Calculated properties

DFT-HSE06 predicts that N on O's site in amorphous InGaZnO4 of low density (5.24 g/cm³) (mean over 3 sites with 2 Ga + 1 Zn around the defect's anion, Fermi level at the conduction band minimum, against ½N2 and ½O2) (remark: a learned potential made the glass; not checked against measurements, and a related check on crystals missed) has a formation energy (charge -1) of 4.14 eV.

PBE0-D3(BJ)/SMD//B3LYP-D4 with no outer waters and a literature proton hydration energy gives the aqueous equilibrium [Ti(OH)4(H2O)2] + HSO3⁻ + H⁺ ⇌ [Ti(SO3)(OH)2(H2O)2] + 2 H2O (ligand, in any protonation state: sulfite) (remark: not checked against measurements, and ωB97M-V/SMD's mean absolute error on binding constants is 8.1 log units) a log10 of the equilibrium constant at 25 °C of 11.5.

BEEF-vdW on rev-vdW-DF2 geometries gives an ordered monolayer of the phosphonic acid C12H24F3O3P (R-PO(OH)2 → RPO3H* + ½ H2, R = 12,12,12-trifluorododecyl) on bare Mo(110) substrate (4.77 molecules per nm², 1 per cell) (remark: not checked against measurements) a reaction energy per molecule (from the uncoated surface and the gas, negative if favourable) of -3.06 eV and a work function of the uncoated surface of 4.79 eV.

RPBE on r2SCAN geometries gives a recoiling O atom in HfO2 (monoclinic baddeleyite structure, axes a < b < c, β = 99°, bonded to 3 Hf, 192-atom cell at 0 K, kicked along [0.79 -1 0.68], 33° from pointing at a bonded neighbour, on a line that passes 1.0 Å from the O atom 2.6 Å ahead, one trajectory after a recoil of 29.7 eV) (remark: not checked against measurements) an energy stored in the relaxed damage of 4.99 eV.

harmonic transition-state theory on r2SCAN+rVV10//rev-vdW-DF2 predicts that the reaction SiF* + H* → HF* + Si* on Ru/Si-terminated CsCl-type RuSi(110) (remark: the same calculation in rev-vdW-DF2 missed its lab check on barriers) has a log10 of the forward rate constant in s⁻¹ (200 °C, per site at unit coverages) of -11.2, a log10 of the forward rate constant in s⁻¹ (300 °C, per site at unit coverages) of -7.0, a log10 of the forward rate constant in s⁻¹ (400 °C, per site at unit coverages) of -4.1 and a log10 of the backward rate constant in s⁻¹ (300 °C, per site at unit coverages) of 9.4.

transition-state theory on rev-vdW-DF2//r2SCAN+rVV10 gives the reaction Mo(CO)6 → Mo(CO)5* + CO at a full inhibitor layer of methanesulfonic acid (bound by MeSO3H + OH* → CH3SO3* + H2O; 3.4 per nm²) on amorphous SiO2 with 4.1 OH per 100 Å² of surface (1.45 nm² cell, gas at 10 Pa) (remark: not checked against measurements; one patch of a glass that a learned potential made; the slab has a lower form; with estimated vibrations) a log10 of the rate constant of the reaction from the adsorbed state in s⁻¹ (250 °C) of -8.5.

rev-vdW-DF2 gives the band of the Si-H stretch of SiH bonded to three Si (one mode per cell) at the reacting site before the step SiH2Cl2(g) → SiHCl2* + H* (at two bonded surface atoms (bare Ge and bare Ge)) on Si(110) slab with H atoms on the remaining surface sites (1.3 nm² cell) a mean length of the stretching bonds of 1.509 Å.

DFT-PBEsol predicts that randomly distributed O interstitials in RuAl (Pm-3m, cubic) (2.8 per 100 lattice sites) has a density of states at the Fermi level of 0.75 states/(eV atom).

PBEsol on rescaled r2SCAN geometries predicts that a free-standing [100] nanowire (d = 1.7 nm) of W (Im-3m, cubic) (45 atoms per repeat, 300 K, current along the wire) (remark: not checked against measurements; the k-mesh may miscount a channel) has a ballistic conductance (Fermi level shifted by -0.2 eV) of 21.0 G₀, a ballistic conductance (Fermi level shifted by -0.1 eV) of 24.2 G₀, a ballistic conductance (Fermi level shifted by +0.1 eV) of 27.8 G₀ and a ballistic conductance (Fermi level shifted by +0.2 eV) of 26.3 G₀.

optB88-vdW//rev-vdW-DF2 gives the MoSi2(112) surface reaction MoOCl4* → MoOCl3* + Cl* (tetragonal structure, Si-terminated slab, 16.9 at./nm² of preadsorbed Si) (1.24 nm² cell) (remark: the same calculation in rev-vdW-DF2 missed its lab check on clean surfaces' barriers; the surface itself rearranges; the layer rearranges into a lower form than its reference; the layer has a lower arrangement that the search missed; the saddle has no imaginary mode on a rigid slab; counts from the reactant's rearranged layer; the saddle is mainly another motion than the bond's breaking) an activation barrier from the adsorbed reactant of 0.22 eV.

PBE0-D3(BJ)//ωB97X-D3(BJ) gives LiCl(g) + e⁻ → Li(g) + Cl⁻(g) (remark: not checked against measurements) a thermochemical threshold energy at 0 K of 1.10 eV.

DFT-r2SCAN gives Ru (P6_3/mmc, hexagonal) (under a constant hydrostatic tension of 2 GPa, in tension along [2-1-10], other stresses relaxed, stress and strain counted from the hydrostatic state) a distance between the Ru-Ru neighbours that the load stretches most (at 0% tensile strain) of 2.710 Å, a distance between the Ru-Ru neighbours that the load stretches most (at 1% tensile strain) of 2.737 Å, a distance between the Ru-Ru neighbours that the load stretches most (at 2.5% tensile strain) of 2.778 Å, a distance between the Ru-Ru neighbours that the load stretches most (at 5% tensile strain) of 2.845 Å, a distance between the Ru-Ru neighbours that the load stretches most (at 7.5% tensile strain) of 2.913 Å and a distance between the Ru-Ru neighbours that the load stretches most (at 10% tensile strain) of 2.981 Å.